Simulation summary

1. bare TiN(100) slab, reaction Ru(EtCp)2 → C14H17Ru* + H* (by C-H scission, on the surface's metal atoms; Ru(EtCp)2 = bis(ethylcyclopentadienyl)ruthenium) at a full inhibitor layer of dichlorodimethylsilane (bound by SiMe2Cl2 → SiC2H6Cl* + Cl*; 1.7 per nm²), less one molecule per cell,, 1.78 nm² supercell, gas pressure 10 Pa: transition-state theory on r2SCAN+rVV10 (remark: not checked against measurements; assumes that the H is carried off; from a constrained structure, not a true saddle; its electronic state is in doubt; other bonds change too; with estimated vibrations) log10 of net reaction events per site per second at 150 °C, disregarding competing reactions 2.0, log10 of net reaction events per site per second at 250 °C, disregarding competing reactions 2.4, log10 of net reaction events per site per second at 350 °C, disregarding competing reactions 1.9
2. reaction Mo(N(CH3)2)* + O* → Mo(CH3NCH2)* + OH* on Mo(111): r2SCAN+rVV10//rev-vdW-DF2 (remark: this method puts whole depositions too far uphill) reaction energy for separately adsorbed reactants and products 0.54 eV
3. MoSi2 (space group I4/mmm), free-standing 1.65 nm diameter [110] nanowire, 72 atoms per repeat, as Mo24Si48, 300 K, current along the wire: RPBE on rescaled r2SCAN geometries (remark: not checked against measurements; the k-mesh may miscount a channel) ballistic conductance at E − E<sub>F</sub> = -0.2 eV 6.14 G₀, ballistic conductance at E − E<sub>F</sub> = -0.1 eV 5.14 G₀, ballistic conductance at E − E<sub>F</sub> = +0.1 eV 6.08 G₀, ballistic conductance at E − E<sub>F</sub> = +0.2 eV 7.53 G₀
4. clean (001)-oriented C54 TiSi<sub>2</sub> surface, surface Ti atom (bonded to 8 Si, and to Cl of the adsorbate; level with the adsorbate-free surface's top heavy atom; one of 3 alike) beside reacted SiHCl3 (split into Cl2HSi (on Si and Ti) and Cl (on Ti)), coverage = 0.64/nm2: r2SCAN+rVV10 (remark: the thin slab distorts; the surface is metastable, as it has a lower form; other products may be lower) smallest bonded Ti–Si distance 2.56 Å, d<sub>max</sub>(Ti–Si) 2.94 Å, surface–adsorbate Ti–Cl bond length 2.63 Å